hydroxylated α-cristobalite SiO₂(101) (single silanols, 4.9 OH/nm²), band of the bend of OH bonded to Hf and Si (the lower in wavenumber of 2 such; one mode per cell) at the reacting site before the step Hf-O-H* + SiCl4 → Hf-O-SiCl3* + HCl (earlier: HfCl4 binds at O-H and loses Cl as HCl, then H2O replaces the grafted group's Cl with OH, releasing HCl (three times)), 1.6 nm² cell
functional: GGA-PBEsol
remark: not checked against measurements; less sure, as it couples to atoms that were held
IR intensity per cell with the field normal to the surface: 24 km/mol

Si(001)-(2×1) slab with the remaining surface sites passivated by hydrogen, band of the rock of GeH3 bonded to Ge (4 modes per cell) at the reacting site after the step Ge2H6(g) → GeH3* + GeH3* (at neighbouring atoms of two dimers in one row (bare Ge and bare Ge)), 2.4 nm² cell
functional: GGA-PBEsol
remark: not checked against measurements; the product may have lower forms; rough, from few k-points
I_IR per cell (in-plane, x + y): 11 km/mol